DFT results

r²SCAN run on Ti2Cr (space group I4/mmm) finished: lightness (L*) = 78, CIE a* = -1, CIE b* = 6, CIELAB chroma = 6
r²SCAN run on NbRhGa (space group P-6m2) finished: calculated bandgap = 0.00 eV
r²SCAN run on SrPt2SbAs (space group P4/nmm), 121Sb Mössbauer spectrum finished: Sb isomer shift relative to InSb = 1.56 mm/s, antimony nuclear quadrupole coupling e²Qq = -1.12 mm/s, antimony electric field gradient (Vzz) = 2.55 ×10²¹ V/m², antimony electric field gradient (EFG) asymmetry parameter = 0.00
r²SCAN+rVV10 run on Rb₂Ni₂UTe₄ (space group P1̄, #2) finished: formation energy = -0.80 eV atom⁻¹